Simulation summary

formation of CH$_4$* and Al* from Al(CH$_3$)* and H* on Ru(10$\bar{1}$5) | r2SCAN+rVV10//rev-vdW-DF2 (remark: the same calculation in rev-vdW-DF2 missed its lab check) | transition-state energy relative to the separately adsorbed reactants: 1.42 eV
elementary step cyclo[CCH(O)CHCHCHCH]* + O* -> cyclo[CCH(O)CCHCHCH]* + OH* on the Mo(111) surface | RPBE//rev-vdW-DF2 | transition-state energy relative to the separately adsorbed reactants: 1.40 eV
reaction CHCHO* + O* → CHCO* + OH* on the Rh(211) surface | optB88-vdW//rev-vdW-DF2 (remark: the same calculation in rev-vdW-DF2 missed its lab check) | transition-state energy relative to the separately adsorbed reactants: 1.54 eV
reaction Ir(CH$_2$CHCH$_2$)$_3$* + O* → Ir(CH$_2$CHCH$_2$)$_2$* + CH$_2$CH(CH$_2$)O* on the Ir(211) surface | RPBE//rev-vdW-DF2 (remark: the path may rise further; a much lower path may exist; only an estimate, as no saddle converged; further bonds break past the saddle) | transition-state energy relative to the separately adsorbed reactants: 4.96 eV